amorphous HfO2 surface with an OH density of 6.7 nm⁻², reaction [C2H4S2]H* + Hf(NMe2)4 → [C2H4S2]Hf(NMe2)3* + HNMe2 (Hf(NMe2)4 = tetrakis(dimethylamido)hafnium) at a full inhibitor layer of 1,2-ethanedithiol (bound by ethanedithiol + OH* → C2H5S2* + H2O; 3.3 per nm²), 1.19 nm² cell, gas at 10 Pa / transition-state theory on rev-vdW-DF2//r²SCAN+rVV10 (remark: not checked against measurements; one patch of a glass that a learned potential made; with estimated vibrations) / Arrhenius E_a of the reaction from the adsorbed state at 250 °C 0.23 eV / log k (base 10, k in s⁻¹) for the surface reaction from the adsorbed state at 250 °C 10.9 / log10 of the back-reaction rate constant in s⁻¹ at 250 °C 8.7 / log10 of the reaction probability per surface collision at 250 °C -3.6